Calculated properties

Calculations on rhodium diffusion via vacancies in cubic tantalum monocarbide (TaC) [Fm3̄m, #225] (on C's site, paired with a vacancy of C) with optB86b-vdW on r²SCAN geometries (remark: not checked against measurements) yield a solute–vacancy binding energy (positive = attractive) of 0.13 eV.

Calculations on Ca migration by the vacancy mechanism in RhAl [Pm-3m] (on Rh's site, paired with a vacancy of Rh) with RPBE on r²SCAN geometries (remark: not checked against measurements; may not be converged with the cell's size) yield a solute–vacancy binding energy (positive = attractive) of 0.25 eV.

With RPBE on r²SCAN geometries, we obtain for scandium diffusion via vacancies in hexagonal Ti₂AlC [P6₃/mmc, #194] (on Al's site, paired with a vacancy of Al) (remark: not checked against measurements; a structure wasn't relaxed in its final electronic state) a solute–vacancy binding energy (positive = attractive) of 0.01 eV.

With optB86b-vdW on r²SCAN geometries, we obtain for Pt migration by the vacancy mechanism in ZrC [Fm-3m] (on C's site, paired with a vacancy of C) (remark: not checked against measurements) a solute–vacancy binding energy (positive = attractive) of 0.24 eV.

With RPBE on r²SCAN geometries, we obtain for Ge migration by the vacancy mechanism in ScAl [Pm-3m] (starting from Ge on Sc's site and a vacancy of Sc, whose lowest pair has Ge moved to Al's site) (remark: not checked against measurements; the host rearranges differently round the pair and the lone vacancy) a solute–vacancy binding energy (positive = attractive) of 0.44 eV.

With RPBE on r²SCAN geometries, we obtain for migration of the Pt_Ti–V_Ti pair in tetragonal Ti₂CN [I4₁/amd, #141] (an ordered alloy) (remark: not checked against measurements) a solute–vacancy binding energy (positive = attractive) of 0.51 eV.

With PBEsol on r²SCAN geometries, we obtain for Ca migration by the vacancy mechanism in TiSi2 [Cmcm] (on Si's site, paired with a vacancy of Si, axes a < c < b) (remark: not checked against measurements) a solute–vacancy binding energy (positive = attractive) of 1.43 eV.

Calculations on bismuth diffusion via vacancies in trigonal diniobium nitride (Nb₂N) [P3̄1m, #162] (on Nb's site, paired with a vacancy of Nb) with optB86b-vdW on r²SCAN geometries (remark: not checked against measurements; the host rearranges differently round the pair and the lone vacancy) yield a solute–vacancy binding energy (positive = attractive) of 1.68 eV.

Calculations on cadmium diffusion via vacancies in cubic trinickel silicide (Ni₃Si) [Pm3̄m, #221] (on Ni's site, paired with a vacancy of Ni) with optB86b-vdW on r²SCAN geometries (remark: not checked against measurements) yield a solute–vacancy binding energy (positive = attractive) of 0.44 eV.

Calculations on zirconium diffusion via vacancies in trigonal Ni₂Al₃ [P3̄m1, #164] (on Ni's site, paired with a vacancy of Ni) with optB86b-vdW on r²SCAN geometries (remark: not checked against measurements; a lower resting form in this method isn't counted; the host rearranges differently round the pair and the lone vacancy; in the lowest pair an atom of Al has filled the Ni vacancy and left its own site empty) yield a solute–vacancy binding energy (positive = attractive) of 0.36 eV.

With DFT (r2SCAN), we obtain for bismuth diffusion via vacancies in hexagonal tantalum mononitride (TaN) [P6̄m2, #187] (on Ta's site, paired with a vacancy of Ta) (remark: not checked against measurements; a structure wasn't relaxed in its final electronic state) a solute–vacancy binding energy (positive = attractive) of 0.90 eV.

Calculations on tin diffusion via vacancies in cubic RuTi [Pm3̄m, #221] (on Ti's site, paired with a vacancy of Ti) with PBEsol on r²SCAN geometries (remark: not checked against measurements) yield a solute–vacancy binding energy (positive = attractive) of 0.05 eV.

With RPBE on r²SCAN geometries, we obtain for La migration by the vacancy mechanism in V2AlC [P63/mmc] (on Al's site, paired with a vacancy of Al) (remark: not checked against measurements; may not be converged with the cell's size) a solute–vacancy binding energy (positive = attractive) of 1.23 eV.

Calculations on yttrium diffusion via vacancies in hexagonal vanadium mononitride (VN) [P6̄m2, #187] (on V's site, paired with a vacancy of V) with PBEsol on r²SCAN geometries (remark: not checked against measurements; a structure wasn't relaxed in its final electronic state) yield a solute–vacancy binding energy (positive = attractive) of 1.40 eV.

Calculations on rhodium diffusion via vacancies in tetragonal molybdenum disilicide (MoSi₂) [I4/mmm, #139] (on Mo's site, paired with a vacancy of Mo) with PBEsol on r²SCAN geometries (remark: not checked against measurements; may not be converged with the cell's size) yield a solute–vacancy binding energy (positive = attractive) of 0.17 eV.

Calculations on potassium diffusion via vacancies in cubic titanium mononitride (TiN) [Fm3̄m, #225] (on Ti's site, paired with a vacancy of Ti) with PBEsol on r²SCAN geometries (remark: not checked against measurements) yield a solute–vacancy binding energy (positive = attractive) of 0.00 eV.

Calculations on rhenium diffusion via vacancies in cubic niobium monocarbide (NbC) [Fm3̄m, #225] (on Nb's site, paired with a vacancy of Nb) with PBEsol on r²SCAN geometries (remark: not checked against measurements; the ideal crystal is unstable in this method) yield a solute–vacancy binding energy (positive = attractive) of 0.30 eV.

With optB86b-vdW on r²SCAN geometries, we obtain for Zn migration by the vacancy mechanism in TaB2 [P6/mmm] (on Ta's site, paired with a vacancy of Ta) (remark: not checked against measurements) a solute–vacancy binding energy (positive = attractive) of 0.04 eV.

With DFT (r2SCAN), we obtain for sodium diffusion via vacancies in orthorhombic dimolybdenum carbide (Mo₂C) [Pbcn, #60] (on Mo's site, paired with a vacancy of Mo, axes a < c < b) (remark: not checked against measurements) a solute–vacancy binding energy (positive = attractive) of 0.81 eV.

Calculations on iridium diffusion via vacancies in tetragonal copper dialuminide (CuAl₂) [I4/mcm, #140] (starting from Ir on Al's site and a vacancy of Al, whose lowest pair has Ir moved to Cu's site) with DFT (r2SCAN) (remark: not checked against measurements; a lower, disordered structure isn't counted; the host rearranges differently round the pair and the lone vacancy) yield a solute–vacancy binding energy (positive = attractive) of 0.26 eV.

With optB86b-vdW on r²SCAN geometries, we obtain for Ag diffusion via vacancies in tetragonal TiTaN2 [I41/amd, tetragonal] (ordered alloy, substitutional on the N site, paired with a N vacancy) (remark: not checked against measurements) a solute–vacancy binding energy (positive = attractive) of 0.63 eV.

Calculations on palladium diffusion via vacancies in trigonal tantalum hemicarbide (Ta₂C) [P3̄m1, #164] (on Ta's site, paired with a vacancy of Ta) with DFT (r2SCAN) (remark: not checked against measurements) yield a solute–vacancy binding energy (positive = attractive) of 0.86 eV.

With RPBE on r²SCAN geometries, we obtain for manganese diffusion via vacancies in orthorhombic zirconium disilicide (ZrSi₂) [Cmcm, #63] (on Zr's site, paired with a vacancy of Zr, axes c < a < b) (remark: not checked against measurements) a solute–vacancy binding energy (positive = attractive) of 0.04 eV.

With DFT (r2SCAN), we obtain for magnesium diffusion via vacancies in hexagonal titanium silicocarbide (Ti₃SiC₂) [P6₃/mmc, #194] (on Si's site, paired with a vacancy of Si) (remark: not checked against measurements) a solute–vacancy binding energy (positive = attractive) of -0.04 eV.

With DFT (r2SCAN), we obtain for osmium diffusion via vacancies in cubic titanium monocarbide (TiC) [Fm3̄m, #225] (on Ti's site, paired with a vacancy of Ti) (remark: not checked against measurements) a solute–vacancy binding energy (positive = attractive) of 0.55 eV.

Calculations on vanadium diffusion via vacancies in orthorhombic iridium monosilicide (IrSi) [Pnma, #62] (on Ir's site, paired with a vacancy of Ir, axes b < a < c) with optB86b-vdW on r²SCAN geometries (remark: not checked against measurements) yield a solute–vacancy binding energy (positive = attractive) of 0.13 eV.

With optB86b-vdW on r²SCAN geometries, we obtain for lithium diffusion via vacancies in cubic ruthenium monosilicide (RuSi) [Pm3̄m, #221] (on Si's site, paired with a vacancy of Si) (remark: not checked against measurements; may not be converged with the cell's size) a solute–vacancy binding energy (positive = attractive) of -0.32 eV.

With optB86b-vdW on r²SCAN geometries, we obtain for indium diffusion via vacancies in cubic nickel monoaluminide (NiAl) [Pm3̄m, #221] (starting from In on Ni's site and a vacancy of Ni, whose lowest pair has In moved to Al's site) (remark: not checked against measurements; the host rearranges differently round the pair and the lone vacancy) a solute–vacancy binding energy (positive = attractive) of 0.35 eV.

With optB86b-vdW on r²SCAN geometries, we obtain for vanadium diffusion via vacancies in tetragonal Nb₄N₃ [I4/mmm, #139] (on Nb's site, paired with a vacancy of Nb) (remark: not checked against measurements) a solute–vacancy binding energy (positive = attractive) of -0.02 eV.

Calculations on gold diffusion via vacancies in cubic platinum dialuminide (PtAl₂) [Fm3̄m, #225] (on Al's site, paired with a vacancy of Al) with DFT (r2SCAN) (remark: not checked against measurements) yield a solute–vacancy binding energy (positive = attractive) of 0.08 eV.

With RPBE on r²SCAN geometries, we obtain for silicon diffusion via vacancies in cubic IrAl [Pm3̄m, #221] (on Ir's site, paired with a vacancy of Ir) (remark: not checked against measurements) a solute–vacancy binding energy (positive = attractive) of 0.06 eV.

With optB86b-vdW on r²SCAN geometries, we obtain for beryllium diffusion via vacancies in orthorhombic nickel monosilicide (NiSi) [Pnma, #62] (on Si's site, paired with a vacancy of Si, axes b < a < c) (remark: not checked against measurements) a solute–vacancy binding energy (positive = attractive) of -0.15 eV.